First-principles data

tetragonal Ni<sub>2</sub>KSe<sub>2</sub> (space group I4/mmm, tetragonal) | DFT (r2SCAN) | ρλ product along [001] 30.07 10⁻¹⁶ Ω m²
orthorhombic Sn<sub>3</sub>SiGe<sub>4</sub> (space group Amm2, orthorhombic) | DFT (r2SCAN) (remark: metallic, and in good metals electrons carry most of the heat; the lattice part leaves out scattering by electrons, so may be too high) | softest optical mode frequency at q = 0 (negative if unstable) 45.36 1/cm | direction-averaged lattice contribution to the thermal conductivity at 300 K 20.51 W m⁻¹ K⁻¹ | directionally averaged lattice thermal conductivity at 300 K without isotope scattering 22.18 W m⁻¹ K⁻¹
TiRu3O8 (space group Immm) | PBEsol+DMFT | largest paramagnetic-state d-shell local moment at long times 0.938 μ_B | maximum short-time (τ = 0) d-shell moment 1.832 μ_B | mass enhancement m*/m 1.924
tetragonal Sn<sub>2</sub>NiRuTa<sub>2</sub> (space group I-42d, tetragonal) | DFT (r2SCAN) | cell volume per atom 18.6 Å³ per atom
tetragonal NiFeHfSi<sub>2</sub> (space group I-4m2, tetragonal), uniaxial [001] strain of -0.8% | DFT (r2SCAN) | average transverse strain 0.226 %
rhombohedral Sn<sub>5</sub>S<sub>2</sub>Se<sub>2</sub>Te (space group R3m, rhombohedral) | HISS | conduction-band effective mass 0.27 m0
triclinic ZrHgAg<sub>2</sub>S<sub>2</sub>TeSe (space group P1, triclinic) | DFT (PBEsol) (remark: doubtful) | conduction-band effective mass 0.72 m0
TlBiS2 (space group R-3m) | hybrid DFT (HSE06) | calculated direct band gap 0.917 eV; vs observed: band gap = 0.4 eV
CsIn3Br4 (space group Cmmm) | MACE-MPA-0 (machine-learned potential) | heat of formation -1.06 eV atom⁻¹
SrPdO3 (space group C2/m) | DFT (r2SCAN) | softest optical mode frequency at q = 0 (negative if unstable) 73.92 1/cm | average high-frequency dielectric constant 5.471 | directionally averaged long-wavelength refractive index 2.339
monoclinic SiGeO<sub>4</sub> (space group Cm, monoclinic) | hybrid DFT (HSE06) | cell volume per atom 16.8 Å³ per atom
tetragonal Ga<sub>2</sub>AlPSb<sub>2</sub> (space group I-4m2, tetragonal) | DFT (r2SCAN) | heat of formation -0.27 eV atom⁻¹
cubic AgCu<sub>3</sub>Br<sub>4</sub> (space group P-43m, cubic) | GFN1-xTB (tight binding) | bulk modulus B<sub>0</sub> 48 GPa
rock-salt ZnO (space group Fm-3m) | hybrid DFT (HSE06) | calculated direct band gap 3.861 eV; vs observed: ZnO (P63mc): band gap = 3.44 eV (0 K)
CsRbLiAlH6 (space group P3m1) | TASK (remark: doubtful) | hole effective mass (harmonic mean over directions) 1.432 m0
monoclinic Ga<sub>4</sub>Br<sub>3</sub>Cl (space group Cm, monoclinic) | rVV10 | bulk modulus B<sub>0</sub> 18 GPa
tetragonal GaNiHf<sub>2</sub> (space group P4/mmm, tetragonal) | WC | density of states within about 0.2 eV of the Fermi energy 0.854 states/eV per atom | mean Fermi velocity ⟨v<sub>F</sub>⟩ 3.151 10⁵ m/s
trigonal CdAuLaSb<sub>2</sub> (space group P3m1, trigonal) | DFT (PBEsol) | cell volume per atom 28.8 Å³ per atom
monoclinic K<sub>3</sub>Br<sub>2</sub>ClF<sub>6</sub> (space group C2/m, monoclinic) | DFT (PBEsol) | mass density 2.501 g/cc | mean nearest-neighbor separation 2.123 Å | a 7.464 Å | lattice parameter b 12.91 Å | c-axis lattice parameter 6.353 Å | ∠(a, c) of the conventional cell 112.3 deg
cubic Sn<sub>4</sub>ZrY (space group F-43m, cubic) | DFT (LDA) | heat of formation 0.03 eV atom⁻¹
tetragonal Rh<sub>6</sub>WV (space group P4/mmm, tetragonal) | DFT (r2SCAN) | ρ<sub>ph</sub>(300 K) in the ab plane 11.30 uOhm cm | ρ<sub>c</sub> (phonon-limited, 300 K) 11.32 uOhm cm | λ 0.313 | mean free path of electrons at 300 K 9.356 nm
rhombohedral AlInO<sub>3</sub> (space group R3m, rhombohedral), -1.2% (11-20) biaxial strain | DFT (PBEsol) | strain-induced change in total energy 3.246 meV atom⁻¹ | avg. in-plane stress (+ = tension) -3.657 GPa
rhombohedral BaAs<sub>2</sub>O<sub>4</sub> (space group R-3m, rhombohedral) | r²SCAN+D3(BJ) | hole effective mass (harmonic mean over directions) 0.954 m0
elpasolite GaKRb<sub>2</sub>F<sub>6</sub> | hybrid DFT (HSE06) | heat of formation -2.93 eV atom⁻¹
CsCdAs (space group P4/nmm) | MGGAC | calculated band gap E<sub>g</sub> 0.99 eV
rhombohedral Hf<sub>3</sub>S<sub>2</sub>SeTe<sub>3</sub> (space group R3, rhombohedral), ε<sub>biax</sub> = -3% in the (0001) plane, all other strains zero | HSE06+D3(BJ) | density of states within about 0.2 eV of the Fermi energy 0.170 states/eV per atom | strain-induced change in total energy 18.56 meV atom⁻¹ | avg. in-plane stress (+ = tension) -4.114 GPa
orthorhombic CuRu<sub>3</sub>Ti<sub>4</sub> (space group Pmmm, orthorhombic) | DFT (r2SCAN) | density of states within about 0.2 eV of the Fermi energy 0.604 states/eV per atom
monoclinic Zn<sub>2</sub>Cd<sub>3</sub>Se<sub>3</sub>STe (space group Cm, monoclinic), uniaxial [010] strain of -1% | DFT (PBEsol) (remark: without LO-TO splitting) | ω<sub>max</sub>(Γ) 300 1/cm
orthorhombic InCo<sub>2</sub>Sc (space group Cmmm, orthorhombic) | PBEsol+SOC | density of states within about 0.4 eV of the Fermi energy 0.539 states/eV per atom
rhombohedral Co<sub>3</sub>WSi<sub>4</sub> (space group R3, rhombohedral) | PET-OMat-S (machine-learned potential) | bulk modulus B<sub>0</sub> 188 GPa
hexagonal Hf<sub>2</sub>CP (space group P6<sub>3</sub>/mmc, hexagonal) | MACE-MPA-0 (machine-learned potential) | G<sub>VRH</sub> 111.4 GPa | Hill Young's modulus E<sub>H</sub> 278.5 GPa | elastic stiffness constant C<sub>11</sub> 303.3 GPa | elastic stiffness constant C<sub>12</sub> 111.0 GPa | elastic stiffness constant C<sub>13</sub> 125.0 GPa | elastic stiffness constant C<sub>33</sub> 344.7 GPa
CaCu2SiSe4 (space group I-42m), on the lattice of CaCu2SiS4 | hybrid DFT (HSE06) (remark: without LO-TO splitting) | ω<sub>max</sub>(Γ) 492 1/cm